We ran r²SCAN+rVV10 with HSE06 band edges on arsenic telluride (001) on top of aluminum phosphide (100) and found that its valence band step from AlP to As2Te3 is 1.02 eV and its conduction band step from AlP to As2Te3 is -0.58 eV.
When tetragonal germanium dioxide (110) on top of Ag3AsSe3(11-20) is calculated with r²SCAN+rVV10 with HSE06 band edges, the valence band step from Ag3AsSe3 to GeO2 is -3.21 eV and the conduction band step from Ag3AsSe3 to GeO2 is -0.80 eV.
We ran r²SCAN+rVV10 with HSE06 band edges on P4/nmm LaOF(101) on C2/m AlNbO4(001) and found that its valence band step from AlNbO4 to LaOF is 1.11 eV and its conduction band step from AlNbO4 to LaOF is 2.39 eV.
We ran HSE06 hybrid DFT on Ga2AsP(100) [zincblende (110)] on top of AlInP2(112) [zincblende (110)], lattice match 3 (remark: not checked against measurements) and found that its valence band step from AlInP2 to Ga2AsP is 0.43 eV and its conduction band step from AlInP2 to Ga2AsP is 0.01 eV.
When BaMg2P2(0001) on top of cubic lead titanate (110) is calculated with r²SCAN+rVV10 with HSE06 band edges, the valence band step from PbTiO3 to BaMg2P2 is 1.35 eV and the conduction band step from PbTiO3 to BaMg2P2 is 0.40 eV.
We ran r²SCAN+rVV10 with HSE06 band edges on I41/a BaMoO4(001) on Cmc21 Bi2GeO5(100) and found that its valence band step from Bi2GeO5 to BaMoO4 is -0.65 eV.
When F-43m AlSb(110) on I-42d ZnSnSb2(110) is calculated with r²SCAN+rVV10 with dielectric-dependent hybrid r²SCAN band edges (remark: not checked against measurements), the valence band step from ZnSnSb2 to AlSb is -0.62 eV and the conduction band step from ZnSnSb2 to AlSb is 0.74 eV.
When barium iodide (001) on top of barium chloride (001) is calculated with r²SCAN+rVV10 with HSE06 band edges, the valence band step from BaCl2 to BaI2 is 2.29 eV and the conduction band step from BaCl2 to BaI2 is -0.07 eV.
When trigonal germanium dioxide (10-11) on top of silver oxide (100) is calculated with r²SCAN+rVV10 with HSE06 band edges, the valence band step from Ag2O to GeO2 is -2.90 eV and the conduction band step from Ag2O to GeO2 is 1.50 eV.
We ran r²SCAN+rVV10 with HSE06 band edges on antimony trisulfide (100) on top of NaHoS2(10-14) (remark: 4f levels left out) and found that its valence band step from NaHoS2 to Sb2S3 is -0.07 eV and its conduction band step from NaHoS2 to Sb2S3 is -1.40 eV.
We ran r²SCAN+rVV10 with HSE06 band edges on cubic hafnium oxide (111) on top of rhombohedral indium monoselenide (0001) and found that its valence band step from InSe to HfO2 is -2.27 eV and its conduction band step from InSe to HfO2 is 2.04 eV.
When SiGe(110) on top of HgCdTe2(100) [zincblende (110)] is calculated with r²SCAN+rVV10 with HSE06 band edges, the valence band step from HgCdTe2 to SiGe is 0.77 eV and the conduction band step from HgCdTe2 to SiGe is 1.35 eV.
We ran r²SCAN+rVV10 with HSE06 band edges on R-3 ZnTiO3(0001) on Pnma ThS2(001) and found that its valence band step from ThS2 to ZnTiO3 is -2.70 eV and its conduction band step from ThS2 to ZnTiO3 is 0.41 eV.
When indium phosphide (110) on top of InGaP2(112) [zincblende (110)], lattice match 2 is calculated with r²SCAN+rVV10 with HSE06 band edges (remark: not checked against measurements), the valence band step from InGaP2 to InP is 0.03 eV and the conduction band step from InGaP2 to InP is -0.37 eV.
We ran r²SCAN+rVV10 with HSE06 band edges on trigonal germanium dioxide (10-11) on top of t-HfO2(100) and found that its valence band step from HfO2 to GeO2 is -0.90 eV and its conduction band step from HfO2 to GeO2 is -1.77 eV.
When digallium pentatelluride (100) on top of indium monoselenide (0001) [P-6m2] is calculated with r²SCAN+rVV10 with HSE06 band edges, the valence band step from InSe to Ga2Te5 is -0.30 eV and the conduction band step from InSe to Ga2Te5 is 0.09 eV.
We ran r²SCAN+rVV10 with HSE06 band edges on I4/mmm La2O2Te(101) on I41/amd GdVO4(100) (remark: 4f levels left out) and found that its valence band step from GdVO4 to La2O2Te is 3.75 eV and its conduction band step from GdVO4 to La2O2Te is 1.91 eV.
We ran r²SCAN+rVV10 with HSE06 band edges on silver orthosilicate (101) on top of SrCuAs(11-20) and found that its valence band step from SrCuAs to Ag4SiO4 is -1.61 eV and its conduction band step from SrCuAs to Ag4SiO4 is -0.34 eV.
We ran r²SCAN+rVV10 with HSE06 band edges on lead fluorobromide (001) on top of gallium germanium telluride (0001) and found that its valence band step from GaGeTe to PbBrF is -2.92 eV.
When InGaSb2(001) [zincblende (100)] on top of gallium antimonide (100), lattice match 2 is calculated with r²SCAN+rVV10 with HSE06 band edges (remark: not checked against measurements), the valence band step from GaSb to InGaSb2 is 0.08 eV and the conduction band step from GaSb to InGaSb2 is -0.42 eV.
We ran r²SCAN+rVV10 with HSE06 band edges on thallium(III) fluoride (101) on top of strontium oxide (100) and found that its valence band step from SrO to TlF3 is -3.36 eV and its conduction band step from SrO to TlF3 is -4.89 eV.
We ran r²SCAN+rVV10 with HSE06 band edges on dicalcium aluminate (110) on top of arsenic telluride (100) and found that its valence band step from As2Te3 to Ca2Al2O5 is 0.03 eV and its conduction band step from As2Te3 to Ca2Al2O5 is 4.65 eV.
We ran r²SCAN+rVV10 with HSE06 band edges on cesium hexachlorostannate (100) on top of tungsten trioxide (001) and found that its valence band step from WO3 to Cs2SnCl6 is 1.12 eV and its conduction band step from WO3 to Cs2SnCl6 is 3.37 eV.
We ran r²SCAN+rVV10 with HSE06 band edges on Fm-3m YN(100) on Fdd2 Ag2O3(010) and found that its valence band step from Ag2O3 to YN is 0.88 eV and its conduction band step from Ag2O3 to YN is 0.24 eV.
When lanthanum vanadate (011) on top of magnesium metagermanate (110) is calculated with r²SCAN+rVV10 with HSE06 band edges, the valence band step from MgGeO3 to LaVO4 is -0.48 eV and the conduction band step from MgGeO3 to LaVO4 is 0.05 eV.
When Y3GaO6(110) on top of tetragonal germanium dioxide (100) is calculated with r²SCAN+rVV10 with HSE06 band edges, the valence band step from GeO2 to Y3GaO6 is 0.35 eV and the conduction band step from GeO2 to Y3GaO6 is 2.04 eV.
We ran r²SCAN+rVV10 with HSE06 band edges on cubic cadmium selenide (110) on top of BaCu4S3(010) and found that its valence band step from BaCu4S3 to CdSe is -1.23 eV and its conduction band step from BaCu4S3 to CdSe is -0.71 eV.
When silicon(110) on top of ScNiBi(110) is calculated with r²SCAN+rVV10 with HSE06 band edges, the valence band step from ScNiBi to Si is -0.51 eV and the conduction band step from ScNiBi to Si is 0.40 eV.
When manganese titanate (0001) on top of zinc metasilicate (100) is calculated with r²SCAN+rVV10 with HSE06 band edges, the valence band step from ZnSiO3 to MnTiO3 is 1.58 eV and the conduction band step from ZnSiO3 to MnTiO3 is -0.61 eV.
When cadmium tin arsenide (100) on top of copper aluminum ditelluride (001), lattice match 2 is calculated with r²SCAN+rVV10 with dielectric-dependent hybrid r²SCAN band edges (remark: not checked against measurements), the valence band step from CuAlTe2 to CdSnAs2 is -0.18 eV and the conduction band step from CuAlTe2 to CdSnAs2 is -2.23 eV.
We ran r²SCAN+rVV10 with HSE06 band edges on Si3Ge(210) [diamond structure (310)] on top of SrAgP(10-12) and found that its valence band step from SrAgP to Si3Ge is -0.45 eV and its conduction band step from SrAgP to Si3Ge is -0.57 eV.
When cubic copper(I) iodide (100) on top of magnesium germanium arsenide (001) is calculated with HSE06 hybrid DFT (remark: not checked against measurements), the valence band step from MgGeAs2 to CuI is 0.68 eV and the conduction band step from MgGeAs2 to CuI is 1.70 eV.